Calculated properties

Formula	Case	Functional	Remark	Result
bare Ru(0001)	S atom (bonded to H and C, and to 2 Ru of the surface) of intact adsorbed MeSH, coverage 0.99 per nm²	RPBE ΔSCF on r2SCAN+rVV10 geometries	not checked against measurements; at best metastable, as a reacted form is lower	core-level S 2p3/2 binding-energy shift (relative to S bonded to H and C in gaseous MeSH, after adding the adsorbate-free surface's work function) -0.46 eV
amorphous Al2O3 with a surface OH density of 7.2 nm⁻²	S atom (in CH3O3S; bonded to 3 O and C) of reacted MeSO3H (split into CH3O3S (on Al) and H (on O)), θ = 0.90 nm⁻²	HSE06 ΔSCF on r2SCAN+rVV10 geometries	not checked against measurements; one small patch, and a learned potential made the glass; the surface is metastable, as it has a lower form; other products may be lower	S 2p3/2 core-level shift relative to S bonded to 3 O and C in gas-phase MeSO3H -0.90 eV